compound  symmetry  system  functional  result
CaF6NaY  P3, No. 143  -  PET-MAD-S 1.6 (machine-learned potential)  enthalpy of formation -4.13 eV atom⁻¹
MnSnO3  R-3  on the lattice of MgSnO3  PBEsol  lowest q = 0 optical phonon frequency ν_opt (minus sign if imaginary) 133.0 cm⁻¹